First-principles data

- trigonal InGaSSe (space group P3m1), neutral vacancy on the selenium sublattice (next to 3 Ga), pure-element reservoirs, 32-atom supercell: PBE+D3 (remark: doubtful: it includes the strain energy of another functional's geometry) E_form 2.92 eV
- Mo4SeS3Te4, neutral Mo vacancy (next to 3 S and 3 Te) in a sheet, 36-atom cell: HSE06 hybrid DFT (remark: doubtful) valence band maximum below the vacuum level 5.81 eV
- rhombohedral BiSbScFeO6 (space group R3): DFT (PBEsol) ΔE_f -1.85 eV/atom
- trigonal Hf2TiSi3C6 (space group P31m): SevenNet-0 (machine-learned potential) ΔE_f -0.25 eV/atom
- tetragonal magnesium ditantalate (space group P4_2/mnm), (001) surface, thickness t = 18.4 Å: DFT (PBEsol) γ_surf 2.24 J/m^2
- B3 aluminum monophosphide: revPBE+D3(BJ) computed band gap 1.69 eV [experimental value: band gap = 2.43 eV]
- Hf2ZrSnO8 (space group Pmmm), neutral Hf vacancy (site 2 of 2), 24-atom cell: HSE03 (remark: doubtful) computed maximum bandgap in the neighbourhood of the Fermi energy 0.991 eV
- orthorhombic gallium orthoniobate (space group Pmc2_1): DFT (PBEsol) (remark: doubtful) c 5.650 angstrom
- KLuF4 (space group R-3m), (11-20) surface, 7.8 Å film: revPBE valence band maximum below the vacuum level 7.59 eV
- tetragonal ordered Si1.5Ge0.5C (space group I-4m2): r2SCAN meta-GGA near-Fermi-level density of states (DOS, window half-width ≈ 0.4 eV) 0.183 states/eV per atom
- rhombohedral MoCoAl10 (space group R-3): MACE-MPA-0 (machine-learned potential) elastic stiffness constant C44 48.96 GPa, Poisson's ratio (Hill) 0.316
- strontium difluoride, thin (111)-oriented layer, roughly 10 Å in thickness, outermost F sites occupied by Cl: r2SCAN meta-GGA computed band gap 5.86 eV
- monoclinic TiW4 (space group C2/m), (100) surface, thickness t = 12.8 Å: DFT (PBEsol) electron work function 4.50 eV
- monoclinic GeSi5 (space group P2/m), neutral hydrogen interstitial, supercell size: 24 atoms: r2SCAN meta-GGA computed maximum bandgap in the neighbourhood of the Fermi energy 0.553 eV, computed occupied-unoccupied gap 0.000 eV
- cubic Ru2CoSn (space group Fm-3m), (110) surface, thickness t = 8.8 Å: DFT (PBE) magnetization M 0.78 μ_B/atom
- tetragonal Cs2SnGeBr6 (space group P4/mmm): PBE+D3 (remark: doubtful: the gap is so narrow that the bands may be inverted) conduction-band effective mass 0.11 mₑ